First-principles data

According to r2SCAN, CaMg4Au2 (space group P42/mnm) has a CIELAB lightness L* of 91, a CIELAB red-green coordinate a* of -2, a CIELAB b* of 2 and a CIE 1976 a,b chroma of 3.
At the r²SCAN+U level, GaV2O4 (space group I4_1/amd) shows a ΔHf of -2.37 eV atom⁻¹.
At the r2SCAN level, Ni2RhGe (space group P2_1) shows a nickel 3d density of states at the Fermi energy per eV per nickel atom of 1.09, a rhodium 4d density of states at the Fermi energy per eV per rhodium atom of 0.81, a germanium 4s density of states at the Fermi energy per eV per germanium atom of 0.025 and a germanium 4p density of states at the Fermi energy per eV per germanium atom of 0.19.
At the r2SCAN level, NaLiHfF6 (space group P-31c) shows a ΔHf of -3.65 eV atom⁻¹.
At the r²SCAN shifted to the HSE06 gap level, WSiO5 (space group C2/c) shows an optical absorption edge at 1 μm⁻¹ (direct transitions only) of 4.28 eV, a computed onset–gap separation (E_onset − E_gap) of 0.42 eV, an optical absorption edge at 10 μm⁻¹ (direct transitions only) of 4.52 eV, an optical absorption coefficient for vertical transitions at a wavelength of 589 nm of 0.00 per μm and an ideal solar cell efficiency for a 0.5 μm thick absorber with direct absorption only of 0.0 %.
According to HSE06, Rb2InVBr6 (space group I4/m) has a computed energy gap of 0.42 eV.
According to r²SCAN+rVV10 shifted to the HSE06 gap, Zn2(O2)F4 (space group C2/m) has a 589 nm refractive index along an indicatrix axis inclined at 10° to a of 1.36, a refractive index for 589 nm light polarised parallel to the b-axis of 1.40 and a refractive index at 589 nm nearly normal to the ab plane of 1.48.
According to HSE06, LiYbGaF6 (space group P-31c) has a computed minimum direct energy gap of 1.86 eV, a computed Eg^SOC of 1.20 eV and a computed direct band gap with SOC of 1.20 eV.